formula; space group; case; functional; median mean free path of heat carriers [nm]; median speed of heat-carrying phonons [km s⁻¹]; median τph (heat carriers) [ps]
Mn1 Pd1 Se4 Ti1; Cm; 300 K; r2SCAN; 6.9; 1.8; 3.4
F6 Hf1 Mn1; R-3; 300 K; r²SCAN+U; 4.4; 2.1; 1.9
ordered W0.5Mo0.5S2; P-6m2; 300 K; r²SCAN+rVV10; 280; 3.2; 59
Cr1 Cu1 Hf1 S4; Cm; 600 K; r2SCAN; 37; 2.5; 12